Q: What does DFT (PBEsol) give for the band of the scissor of CH2 bonded to C and Ru (mixed with the antisymmetric deformation of CH3 bonded to C; 2 modes per cell) at the reacting site after the step Ru(dmbd)(CO)3 → Ru(dmbd)(CO)2* + CO (dmbd = 2,3-dimethylbutadiene) on β-Si3N4(0001) (NH2: 6.0 nm⁻², NH: 6.0 nm⁻²) (supercell cross-section 1.5 nm²) (remark: not checked against measurements; the product may have lower forms)?
A: The infrared intensity (per cell, field normal to the surface) is 0.3 km/mol.

Q: What does r2SCAN meta-GGA give for an O vacancy filled by one H in amorphous In-Si-Zn oxide, In:Si:Zn atomic ratio 3:1:2 (E_F at the conduction band edge, referenced to half the total energies of O2 and H2) (remark: a learned potential made the glass; not checked against measurements; some of its traps are shallow in r2SCAN, and may ionise in a larger cell; at some sites another trap is over 1 eV lower)?
A: The standard deviation over sites of the formation energy (charge -1) is 0.42 eV.

Task: estimate the r2SCAN+rVV10 result for the reaction Y-O + NH3 → Y-NH2 + H-O of one molecule with one Y-O bond in non-crystalline Y2O3 (reaction at one typical 2.16 Å bond, where the attacked Y has 6 O ligands and the departing O binds 4 Y at 87°, 100° and 105° to that bond) (remark: this method missed its lab check on reaction energies; a learned potential made the glass; other bonds change too; the search is unsure in glasses with a metal; the attacked bond doesn't fully break; includes a lasting rearrangement of the glass; includes a settling of the glass itself).
Answer: free energy of reaction (each gas at 1 bar, 25 °C) 1.19 eV, free energy of reaction (each gas at 1 bar, 400 °C) 1.83 eV and free energy of reaction (each gas at 1 bar, 900 °C) 2.63 eV

Task: estimate the HSE06 hybrid DFT result for a complex of a substitutional Ba impurity at the Hf site and a substitutional Ta impurity at the Hf site (Ba(Hf)–Ta(Hf)) in monoclinic hafnium oxide (charge -2, spin 1/2, about C1 symmetry, nucleus: O with 1 Ta at 2.06 Å and 2 Hf at 2.08 to 2.14 Å, 2.06 Å from the atom with the most spin).
Answer: principal ¹⁷O hyperfine value (smallest in size) -3.31 MHz, principal ¹⁷O hyperfine value (middle in size) 6.27 MHz, principal ¹⁷O hyperfine value (largest in size) 8.15 MHz and core-polarization part of the isotropic ¹⁷O hyperfine coupling 0.98 MHz

Q: What does r2SCAN+rVV10 give for the band of the torsion of SeH bonded to Hf (one mode per cell) at the reacting site after the step O-HfCl3* + H2Se → O-HfCl2(SeH)* + HCl (earlier: HfCl4 binds at O-H and loses Cl as HCl) on hydroxylated (101) face of α-cristobalite SiO2 with 4.9 OH nm⁻² present as single silanols (supercell cross-section 1.6 nm²) (remark: such values missed their lab check in r2SCAN+rVV10; the product may have lower forms; less sure, as it couples to atoms that were held)?
A: The harmonic wavenumber is 311 cm-1.

Q: What does HSE06 hybrid DFT give for a vacancy of O next to a vacancy of O in wurtzite ZnO (space group P63mc) (net spin 1 μB at charge +1 and 0 μB at charge 0) (remark: one charge is never the lowest (negative U); the pair isn't bound at some charges; the carrier moves to other atoms on the way, and a lower barrier may exist; such barriers missed their lab check, and real ones can be far lower)?
A: The classical capture barrier from the configuration-coordinate curves (hole capture at charge 0) is 0.28 eV and the Marcus capture barrier (hole capture at charge 0) is 0.09 eV.

Q: What does r2SCAN meta-GGA give for a substitutional Sc impurity at the Ti site (Sc(Ti)) in orthorhombic TiSi2 (titanium disilicide) (space group Cmcm, #63)?
A: The Bader charge of Sc is 1.36 e, the magnetic moment of Sc is 0 μB, the relaxation volume is 6.2 Å³, the shortest Sc-Si distance is 2.62 Å and the shortest Sc-Ti distance is 3.29 Å.

Task: estimate the r2SCAN on r2SCAN+rVV10 geometries result for a Cl atom (bonded to Hf) of intact adsorbed HfCl4 on bare Pd(111) slab (0.95 nm⁻² coverage).
Answer: Bader charge of Cl (ground state) -0.59 e

Q: What does LAK on r2SCAN geometries give for an H atom (of a hydroxyl; nearest O at 0.968 and 2.57 Å; its O has Zn at 2.02 Å (which has 4 O), In at 2.31 Å (6 O), In at 2.33 Å (6 O)) at an O vacancy holding two H (charge +2; as one H on metal and a hydroxyl; the missing O was bonded to 2 Ga and 1 Zn; nearest metals Ga at 1.8 Å, Zn at 1.9 Å, Ga at 2.8 Å, Ga at 3.2 Å and In at 3.5 Å) in amorphous indium gallium zinc oxide with an atomic ratio of In:Ga:Zn = 10:1:1 (remark: such values missed their lab check, which had only other elements; a learned potential made the glass)?
A: The quadrupole coupling C_Q of ²H is 0.298 MHz and the field-gradient asymmetry η is 0.02.

Q: What does r2SCAN meta-GGA give for an O atom (bonded to 2 Ga and 1 Zn; 3.62 Å from the defect) at an O vacancy (charge +2; the missing O was bonded to 3 Ga; nearest metals Ga at 2.6 Å, Ga at 2.7 Å, Ga at 2.8 Å, Ga at 3.0 Å and Ga at 3.4 Å) in amorphous Ga-Zn mixed oxide with a molar Ga-to-Zn ratio of 5:1 (remark: not checked against measurements; a learned potential made the glass; without the cell's charged background, about 0.2 eV higher per unit of positive charge; with the core hole its sign may differ)?
A: The initial-state O 1s binding-energy shift (relative to its element's mean in the defect-free film) is -0.05 eV and the initial-state O 1s binding-energy shift (relative to the same atom without the defect) is 0.05 eV.

Q: What does harmonic transition-state theory on rev-vdW-DF2 give for the reaction Rh(CH2CHCH2)(CO)2* → Rh(CO)2* + CH2CHCH2* on Si-terminated MnP-type RhSi(011) (axes b < a < c) precovered with 3.8 CH2CHCH2 per nm² (cell cross-section 1.58 nm^2) (remark: this method missed its lab check on clean surfaces' barriers; the layer has a lower arrangement that the search missed; the saddle has no imaginary mode on a rigid slab; the surface itself rearranges; any barrier to entering the layer is left out; may be too fast, as any rise to the separated fragments isn't counted)?
A: The log10 of the reaction probability per collision from the gas (300 °C, if the layer doesn't block it) is 0.0.

Q: What does DFT (PBEsol) give for diffusion of the interstitial B along the (114)[1-10] symmetric tilt grain boundary in C11b MoSi2 (remark: not checked against measurements)?
A: The segregation energy from the same defect in bulk MoSi2 (negative if bound) is -1.47 eV.

Task: estimate the r2SCAN meta-GGA result for an In atom (bonded to 5 O; 3.16 Å from the defect) at an O vacancy holding two H (charge +2; as one H on metal and a hydroxyl; the missing O was bonded to 4 In; nearest metals In at 2.1 Å, In at 2.1 Å, In at 2.4 Å, In at 2.6 Å and In at 3.5 Å) in amorphous In2O3 (a-In2O3) (remark: not checked against measurements; a learned potential made the glass; without the cell's charged background, about 0.2 eV higher per unit of positive charge; with the core hole its sign may differ).
Answer: initial-state In 1s binding-energy shift (relative to its element's mean in the defect-free film) 0.49 eV and initial-state In 1s binding-energy shift (relative to the same atom without the defect) 0.13 eV

Q: What does B3LYP-D4/C-PCM give for the second intermediate in Si–N bond cleavage of SiF3-NHCH3 (SiCN cluster model) by HF in water (3 further explicit waters, etchant at 1 mol/L, associative path; at this point: adduct)?
A: The Si-N distance (bond to the leaving group) is 1.905 Å.

Q: What does HSE06-D3(BJ)//r2SCAN+rVV10 give for the reaction OH* + H* → O* + H2(g) (elimination from an adsorbed fragment; the group's H leaves with the other site's H) at two bonded surface atoms (In-OH and N-H) on otherwise clean (10-10)-oriented InN surface (periodic surface cell, 1.61 nm²) (remark: not checked against measurements; its electronic state is in doubt; the path's product lies well above the lowest; the surface rearranged as it relaxed)?
A: The reaction energy (to the adsorbed products, before desorption) is 5.01 eV and the desorption energy of the gaseous product is 0.14 eV.

Q: What does optB86b-vdW on r2SCAN geometries give for Sb diffusion via vacancies in cubic RuAl (ruthenium aluminide) (space group Pm-3m, #221) (occupying the Al lattice site, associated with a missing Al atom) (remark: not checked against measurements; a structure wasn't relaxed in its final electronic state; the vacancy wasn't relaxed in its final electronic state; in the lowest pair an atom of Ru has filled the Al vacancy and left its own site empty)?
A: The solute-vacancy binding energy (positive if they attract) is 0.27 eV.

Task: estimate the r2SCAN+rVV10 result for the reaction HCl(g) → HCl(surface, split or whole) on clean (110) surface of GaAs following HCl adsorption to a coverage of 2.2 molecules/nm² (1.35 nm^2 surface supercell) (remark: this method missed its lab check on metals).
Answer: mean reaction energy (from zero up to this coverage) -1.42 eV and mean reaction energy (from 0.7 per nm² up to this coverage) -1.48 eV

Task: estimate the r2SCAN on HSE06 geometries result for C on O's site next to Li on Ga's site in β-Ga2O3 (space group C2/m) (charge +1, spin 1/2, on the Ga site with 6 O at a mean 2.00 Å and the O site with 4 Ga at a mean 2.01 Å, about Cs symmetry, nucleus: Ga with 4 O at 1.82 to 1.90 Å, 2.94 Å from the atom with the most spin, mean of 2 alike) (remark: this charge is never the stable one).
Answer: quadrupole coupling eQVzz/h of ⁶⁹Ga 16.6 MHz and net spin on the atom (in its Voronoi cell) 0.018 electrons

Task: estimate the G0W0@ωB97X-D3(BJ)//ωB97X-D3(BJ) result for gaseous Si(CH2SiMe3)(OMe)3 (name: trimethoxy(trimethylsilylmethyl)silane) (remark: not checked against measurements).
Answer: binding energy of occupied level 21 (counted from the highest, with levels of like energy grouped) 21.8 eV, binding energy of occupied level 22 (counted from the highest, with levels of like energy grouped) 21.8 eV, binding energy of occupied level 23 (counted from the highest, with levels of like energy grouped) 22.3 eV, binding energy of occupied level 24 (counted from the highest, with levels of like energy grouped) 22.7 eV, binding energy of occupied level 25 (counted from the highest, with levels of like energy grouped) 23.0 eV and binding energy of occupied level 26 (counted from the highest, with levels of like energy grouped) 30.8 eV

Task: estimate the rev-vdW-DF2//r2SCAN+rVV10 result for the reaction O-AlEt2* + O3 → O-AlEt(CH2CH2-OOOH)* (oxidant's insertion; following O-H* + AlEt3 → O-AlEt2* + C2H6; the grafted Al is bonded to one O and one OH of the surface) on OH-terminated α-Al2O3(0001) with a bridging-OH coverage of 15.3 per nm² (periodic surface cell, 1.37 nm²) (remark: not checked against measurements; a barrierless path may exist; a lower path may exist; one determinant describes ozone poorly).
Answer: transition-state energy (relative to the separated reactants) -0.32 eV and reverse barrier 1.74 eV

Q: What does PBEsol on r2SCAN geometries give for Na diffusion via vacancies in hexagonal Hf (hafnium) (space group P6_3/mmc, #194) (occupying the Hf lattice site, associated with a missing Hf atom) (remark: not checked against measurements)?
A: The migration barrier (in all three dimensions) is 1.02 eV, the top of the highest hop in which the guest moves (above the lowest guest-vacancy pair) is 0.39 eV and the solute-vacancy binding energy (positive if they attract) is 0.18 eV.

Task: estimate the HSE06 on r2SCAN geometries result for an O atom (bonded to 4 Zn at 1.98 to 2.01 Å) in amorphous Ga-Zn mixed oxide with a molar Ga-to-Zn ratio of 1:5 (non-defective cell, melt-quench realization 6) (remark: such values missed their lab check; a learned potential made the glass).
Answer: quadrupole coupling C_Q of ¹⁷O -1.94 MHz

Q: What does BEEF-vdW on rescaled rev-vdW-DF2 geometries give for Sn-doped Ru(10-11) (one substitutional Sn in the topmost layer) (remark: the same calculation in rev-vdW-DF2 missed its lab check on pure metals)?
A: The substitution energy (Sn taken from solid α-Sn, Ru returned to solid Ru) is -1.77 eV and the segregation energy (from the like site 4.4 Å deep, negative if this site is favored) is -2.45 eV.

Q: What does HSE06 hybrid DFT give for near-interface N_O plus H in an a-SiO2/a-InGaZnO4 stack (within non-crystalline InGaZnO4, 6.5 Å from interface no. 1) (remark: one site in one model; includes a wider rearrangement of the stack; its depth differs with its charge; not checked against measurements)?
A: The binding energy (positive if bound) relative to a free H atom (charge +1 before and after) is 3.32 eV.